compound	symmetry	case	functional	remark	result
amorphous phase of In-Ga-Zn-O with 1:1:2 cation stoichiometry	-	O atom (bonded to 3 In and 1 Zn at 1.97 to 2.31 Å), non-defective cell, melt-quench realization 5	HSE06 on r2SCAN geometries	such values missed their lab check; a learned potential made the glass	¹⁷O quadrupolar coupling constant C_Q -2.25 MHz
amorphous Al2O3 sandwiched between TiN(001) electrodes	-	Al atom (bonded to 4 O at 1.74 to 1.78 Å; 4.9 Å into the amorphous Al2O3 from the electrode's outer plane) in a stack	r2SCAN meta-GGA	one small model of the interface; the stack has a lower, rebuilt form	ground-state atoms-in-molecules (AIM) charge on Al 2.57 e; electron accumulation on the atom upon its core ionization, counted over bands within approx. 1 eV of the Fermi level 0.02
RhB (rhodium monoboride)	P6_3/mmc	(10-10) single crystal, in-plane transport perpendicular to [-12-10], fully diffuse surface scattering (p = 0)	r2SCAN + a Boltzmann size-effect model	not checked against measurements; its bulk resistivity comes from a calculation that missed its lab check	295 K resistivity of a square nanowire, 5 nm × 5 nm cross-section 23.9 μΩ·cm; 295 K resistivity of a square nanowire, 10 nm × 10 nm cross-section 15.1 μΩ·cm; 295 K resistivity of a square nanowire, 20 nm × 20 nm cross-section 10.4 μΩ·cm
the gas-phase dissociation ZrCl3(OSiH3)⁺ → ZrCl2(OSiH3)⁺ + Cl	-	-	ωB97M-V//ωB97X-D3(BJ)	not checked against measurements	ΔE_diss(0 K) 1.40 eV
Mn at the Σ5 symmetric tilt GB in bcc Mo with boundary plane (210) and tilt axis [001]	-	replacing Mo, 1.13 solute atoms per nm²	PBEsol + Landauer transport	the same calculation in r2SCAN missed its lab check on pure metals' clean boundaries; what a magnetic solute adds depends strongly on the functional; the functionals differ on the solute's moment; may not be converged	specific resistance of the spin-up channel 1.77 fΩ m²; spin-resolved specific resistance (spin down) 1.75 fΩ m²
Ti5Si3	P63/mcm	interstitial Si	r2SCAN meta-GGA	not checked against measurements; uses lower magnetic states in which it wasn't relaxed	activation volume of migration along the c axis 3.8 Å3; ν* (Vineyard), ∥ c 320 THz; absolute value of the imaginary vibrational frequency at the transition state for the jump along the c axis 6.9 THz
diamond cubic elemental silicon	-	substitutional As impurity next to a C interstitial (As_Si–C_i), energetically preferred configuration in each charge state	DD-r2SCAN	-	(0/-) CTL above the VBM 0.78 eV; pressure coefficient of ε(0/-1) − E_V -12 meV/GPa; rate of change with pressure of E_C − E_T for the (0/-1) level -5 meV/GPa
electron-impact fragmentation of ZrCl4(AsH3) gas into the anion ZrCl4⁻ and the cation AsH3⁺	-	-	PBE0-D3(BJ)//ωB97X-D3(BJ)	not checked against measurements	thermochemical threshold at 0 K 8.45 eV
free pair of neutral tin and tungsten atoms	-	lowest-lying state found, classical elastic scattering, repulsive part of the interaction, vs. relative kinetic energy	scalar-relativistic MP2	not checked against measurements	elastic momentum-transfer cross section Q_m at 100 eV 5.54 Å²
Cl atom transfer from adsorbed AlClF to the Al-terminated Al3Ta(110) surface, leaving AlF*	-	-	optB88-vdW//rev-vdW-DF2	this method puts whole depositions too far uphill	reaction energy for separately adsorbed reactants and products 0.62 eV
BPSG (Si28B6P4O75 model, Si:B:P = 14:3:2)	-	reaction P=O + H2O → P(OH)-OH of one molecule with one P=O bond, at one 1.45 Å bond picked as typical, with the attacked P bonded to O at 1.45, O at 1.57, O at 1.57 and O at 1.58 Å, and the double bond's O to P at 1.45 Å, the 1st of 2 such	PBE0-D3(BJ) on r2SCAN+rVV10 geometries	not checked against measurements; the glass is a bond-switching model; other bonds change too	energy of the pre-reaction complex relative to the gas-phase molecule and the bare glass -0.54 eV
bare Ag(111) surface	-	ordered monolayer of the carboxylic acid C9H18O2 (R-COOH → RCOO* + ½ H2, R = octyl)	r2SCAN+rVV10 on rev-vdW-DF2 geometries	not checked against measurements; a small difference, which magnifies errors	differential reaction energy per molecule from 3.97 to 4.63 molecules/nm² (negative = favorable) -1.1 eV; differential reaction energy per molecule from 4.63 to 5.56 molecules/nm² (negative = favorable) -1.5 eV
Si0.5Ge0.5(100)-(2×1), with one H on each dimer atom, after replacing 3.3 H per nm² by Cl	-	reaction H(surface) + 1/2 Cl2(g) → Cl(surface) + 1/2 H2(g), surface unit cell of 1.23 nm²	RPBE//r2SCAN+rVV10	r2SCAN+rVV10 missed its lab check on metals; one random arrangement of the alloy	coverage-averaged reaction energy, 0 → this coverage -1.56 eV
Hg	R-3m	r2SCAN structure	r2SCAN+SOC	the lattice has imaginary phonons at 295 K in one or more functionals	ballistic-limit conductance per cross-sectional area, current crossing the (0001) plane 0.697 ×10¹⁵ S/m²; ballistic-limit conductance per cross-sectional area, current crossing the (10-10) plane 0.565 ×10¹⁵ S/m²; ballistic-limit conductance per cross-sectional area, current crossing the (11-20) plane 0.550 ×10¹⁵ S/m²; ballistic-limit conductance per cross-sectional area, current crossing the (10-11) plane 0.591 ×10¹⁵ S/m²
C dangling bond (backed by three Si, a C adatom over a second-layer C) near the interface of SiO2 on the polar faces of 4H-SiC	-	0.5 Å into the amorphous SiO2 from interface 1, the Si face, (0001), of 4H-SiC against SiO2, total charge 0, reaction: C• + H2 → C-H + H	HSE06 + transition-state theory with a kT/h prefactor	one path at one site in one model; the released atom ends up bonded, not free; this method missed its lab check	log10 k_f (k_f in s⁻¹, ZPE-corrected) at 125 °C 7.2; log10 k_f (k_f in s⁻¹, ZPE-corrected) at 400 °C 9.8; common logarithm of the zero-point-corrected back-reaction rate in s⁻¹ at 125 °C -18.5; common logarithm of the zero-point-corrected back-reaction rate in s⁻¹ at 400 °C -5.4
free pair of neutral strontium and xenon atoms	-	lowest-energy state found, with respect to the isolated atoms	scalar-relativistic MP2	not checked against measurements	potential energy of interaction with the atoms 1.5 Å apart 53.16 eV; potential energy of interaction with the atoms 1.6 Å apart 38.66 eV; potential energy of interaction with the atoms 1.8 Å apart 20.77 eV; potential energy of interaction with the atoms 2 Å apart 11.26 eV; potential energy of interaction with the atoms 2.2 Å apart 6.121 eV; potential energy of interaction with the atoms 2.4 Å apart 3.346 eV